We ran rev-vdW-DF2 with HSE06 band edges on Ca on Ta's site in Ta3N5 [Cmcm] (on the 4c site with 6 N neighbours at a mean 2.08 Å, with the pure elements as reservoirs) (remark: a lower state may be missing; not checked against measurements) and found that its ΔH<sub>f</sub> (E<sub>F</sub> = E<sub>VBM</sub> + E<sub>g</sub>/2) is 2.98 eV and its thermodynamically stable charge state at E<sub>F</sub> = E<sub>VBM</sub> + E<sub>g</sub>/2 is -3 e.
We ran HISS on a Cu-for-Ti substitution in rutile TiO<sub>2</sub> [P4<sub>2</sub>/mnm, No. 136] (total magnetic moment 4 μB for q = +1 and 3 μB for q = 0) (remark: the same atoms are lower as another defect; depends on the cell's size; such values missed their lab check) and found that its effective vibrational quantum ħΩ at charge +1 along the generalized coordinate Q between charge states +1 and 0 is 34 meV, its Franck–Condon shift d<sub>FC</sub> in charge state 0, from the geometry of charge state +1 is 1.24 eV, its Huang–Rhys factor on the q = 0 potential energy surface, starting from the q = +1 structure is 30, its effective vibrational quantum ħΩ at charge 0 along the generalized coordinate Q between charge states +1 and 0 is 35 meV and its FWHM at 0 K of the luminescence from electron capture by a centre of charge +1 is 0.50 eV.
When O<sub>i</sub> diffusion in Re [P6<sub>3</sub>/mmc, No. 194] (fastest diffusion direction [001], 1 bar O<sub>2</sub>, dilute limit assumed, compound formation neglected) is calculated with PBEsol + harmonic transition-state theory on rescaled r2SCAN geometries and vibrations (remark: the same calculation in r2SCAN missed its lab check on diffusivities; reaching this path from the most stable site may cost more), the base-10 logarithm of the permeability in atoms per meter per second at 100 °C is 1.2, the base-10 logarithm of the permeability in atoms per meter per second at 400 °C is 8.5 and the base-10 logarithm of the permeability in atoms per meter per second at 800 °C is 11.9.
When a PKA on the F sublattice of AlF<sub>3</sub> (α-AlF<sub>3</sub>, 2 Al neighbours, 176-atom supercell at 0 K, PKA direction ≈3° from [10-10], 49° from the closest bond direction, impact parameter 0.3 Å with the F atom 5.0 Å ahead, single trajectory at E<sub>PKA</sub> = 29.7 eV) is calculated with DFT-r2SCAN (remark: not checked against measurements), the trajectory's peak potential energy above that of the defect-free crystal is 22.30 eV.
When InSb (F-43m) at a substitutional Ge doping level of 9.0×10²⁰ cm⁻³ (Sb-site dopant fraction x = 6.25%) (ordered neutral dopants, lattice constants fixed at pristine r2SCAN+rVV10 values) is calculated with DFT-r2SCAN (remark: the same calculation in HSE06 missed its lab check), the change in conductivity effective mass on including SOC (pristine host, rigid-band model, same hole density) is 28 %.
When a La-for-Zr substitution complexed with an Y-for-Zr substitution in m-ZrO<sub>2</sub> (charge 0, atom: O with 1 O at 1.50 Å, 2 Zr at 2.13 to 2.82 Å, 1 Y at 2.20 Å and 1 La at 2.57 Å, 2.2 Å from the defect) is calculated with HSE06 ΔSCF on r2SCAN geometries (remark: such values missed their lab check), the O 1s XPS chemical shift vs. the equivalent site in the defect-free crystal is 3.50 eV and the O 1s core-level binding energy shift relative to the average over O sites in the perfect crystal is 3.25 eV.
We ran DFT-PBEsol on the band of the O-H stretch of weakly hydrogen-bonded OH bonded to Si (the higher in wavenumber of 2 such; 2 modes per cell) at the reacting site before the step O-H* + SiMe3(OMe) → O-SiMe2(OMe)* + CH4 on α-cristobalite SiO2(101) with 4.9 single silanols per nm² (1.6 nm² cell) (remark: not checked against measurements) and found that its integrated IR absorption intensity per cell, polarised along the surface normal is 2.6 km/mol.
When a Mo interstitial defect in rhombohedral LiNbO<sub>3</sub> [R3c, No. 161] is calculated with DFT-HSE06 (remark: the guest may have taken a host atom's site), the minimum Mo–O interatomic distance in charge state +2 is 2.08 Å.
We ran DD-PBE0 on HSE06 geometries on a Mo interstitial defect in α-Al<sub>2</sub>O<sub>3</sub> (charge +2, spin 1, about S6 symmetry, nucleus: Mo with 6 O at 2.07 Å and 2 Al at 2.30 Å, part of the defect and with the most spin) (remark: transition-metal guests' couplings missed their lab check; the orbital term is left out, and may be large) and found that its A<sub>iso</sub>(⁹⁵Mo) is 113 MHz and its anisotropic ⁹⁵Mo hyperfine constant b (A∥ = a + 2b) is 11.3 MHz.
When the reactant complex (RC) of the protolysis SiCl<sub>2</sub>(OH)<sub>2</sub>(g) + H<sub>2</sub>O(g) → SiCl(OH)<sub>3</sub>(g) + HCl(g) (spin singlet) is calculated with ωB97X-D3(BJ), the H–Cl separation for the bond created by the reaction is 4.37 Å and the H-Cl Mayer bond order (bond formed by the reaction) is 0.00.
We ran PBE0-D3(BJ)/SMD//B3LYP-D4 on aqueous acid attack by H<sub>3</sub>O⁺ on cluster-modeled SiGe (SiH(GeH<sub>3</sub>)(OH)-GeH<sub>3</sub>) with hydrolytic Si-Ge bond rupture (reactants plus 3 explicit H2O, etchant conc. 1 M, direct non-adduct route) (remark: this method missed its lab check; probably too high, as the hydronium must stay beside the bond) and found that its relative Gibbs energy of the pre-reactive complex (25 °C, separated reactants as zero) is 22.0 kJ/mol, its free energy of activation for the first step (Si–O bond formation with Si–Ge bond scission and H transfer) measured from the separated reactants at 25 °C is 135.6 kJ/mol, its ΔG of the intermediate vs. separated reactants (bond broken, new group bound to the center, 25 °C) is 116.4 kJ/mol and its ΔG(separated reactants → product complex) at 25 °C is -27.1 kJ/mol.
When an Au-for-Mg substitution in MgO [Fm-3m, No. 225] (charge +1, spin 1, about Oh symmetry, nucleus: Mg with 6 O at 2.06 to 2.10 Å, 4.26 Å from the atom with the most spin, mean of 6 alike) is calculated with DFT-HSE06, the ²⁵Mg quadrupolar coupling constant C<sub>Q</sub> is 0.32 MHz, the local spin population from Voronoi analysis is 0.009 electrons, the s contribution to the site's PAW-sphere spin magnetisation is 0.001 electrons, the integrated p spin density inside the atomic PAW sphere is 0.002 electrons and the d-orbital spin population in the atom's PAW sphere is 0.001 electrons.
We ran RPBE//rev-vdW-DF2 on the reaction Al(CH3CH(CH2)CH3)2(acac)* → Al(CH3CH(CH2)CH3)(acac)* + CH3CH(CH2)CH3* on Al-terminated NiAl(100) (acac: acetylacetonate) and found that its activation energy from the adsorbed reactant is 0.53 eV and its saddle-point energy with respect to the gaseous reactant is -0.48 eV.
When a 5-atom Zn cluster on Cu(100) (lowest form found, unreacted with the surface) is calculated with DFT-PBEsol (remark: the same calculation in r2SCAN+rVV10 missed its lab check; a larger cell may hold a lower, longer shape), the cluster binding energy per atom vs. separated adatoms on the surface (positive = bound) is 0.12 eV, the ΔE for detaching one adatom to infinite separation on the surface is 0.19 eV, the formation energy per atom relative to the bulk metal is -0.17 eV, the binding energy per atom relative to free atoms (positive = bound) is 1.75 eV and the fragmentation energy into adsorbed clusters of 3 and 2 atoms is 0.15 eV.
When Sn at the coincidence interface of Ru(0001) with bcc Ta(110) (one solute atom per 0.76 nm², with Ta strained 0.2% and -1.8% to fit a 6:5 surface-cell match at 19.5° rotation) is calculated with DFT-r2SCAN (remark: not checked against measurements; an idealized interface, with no sites tried inside the Ta; the conductor would break within itself first), the surface segregation energy of the solute at the Ta fracture surface relative to a substitutional site in bulk Ru (negative = favorable) is -1.58 eV.
We ran DFT-r2SCAN on an O atom (bonded to 4 Zn; 3.18 Å from the defect) at interstitial H (charge -1; as H on metal; nearest metals Zn at 1.8 Å, Zn at 1.8 Å, Zn at 2.6 Å, Zn at 2.8 Å and Zn at 2.8 Å) in a-GaZnO (Ga:Zn = 1:5) (remark: such values missed their lab check; a learned potential made the glass; usually not the lowest form at this charge) and found that its ¹⁷O quadrupole coupling C_Q (eQV_zz/h) is 2.20 MHz and its electric-field-gradient (EFG) asymmetry η is 0.70.